Calculated properties

intermetallic MgIr$_{2}$In(1 1 0) surface [#225], film thickness 4.5 Å / r²SCAN / vacuum work function: 3.74 eV
Mg$_{2}$MnGaN$_{4}$ (magnesium manganese gallium nitride) [#31], neutral antisite Ga on the Mn sublattice (GaMn), supercell of 32 atoms / PBEsol / net spin magnetization integrated over the cell: 4 μB / largest single-site spin moment (m$_{max}$): 1.270 μB
ordered Sr$_{0.5}$Ca$_{0.5}$Ag(1 1 0) surface [#123], film thickness 10.6 Å / LDA (remark: doubtful: it includes the strain energy of another functional's geometry) / surface energy per unit area: 0.79 J/m²
SrMn$_{2}$F$_{6}$ (strontium manganese fluoride) [#12], (0 1 0) facet, film thickness 8.1 Å / HSE06 (remark: not the ground state) / largest single-site spin moment (m$_{max}$): 4.439 μB
ordered In$_{0.5}$Al$_{0.5}$Cl$_{3}$, Se on the Cl site (SeCl) in a sheet, 1 of 24 replaced / PBEsol (remark: doubtful) / ionization potential (IP): 7.26 eV
Ge$_{6}$SnSe$_{8}$ [#148], sheet, 2 layers thick / r²SCAN / hole eff. mass (directional harmonic avg.): 1.200 mₑ
intermetallic Ta$_{3}$W$_{2}$Mo [#65] / PBEsol / formation energy: -0.13 eV/atom
CsNa$_{2}$Ag$_{3}$P$_{2}$ (cesium sodium silver phosphide) [#12] / r²SCAN (remark: doubtful: the cell may not be fully relaxed) / a-axis lattice constant: 9.981 Å / lattice constant b: 5.822 Å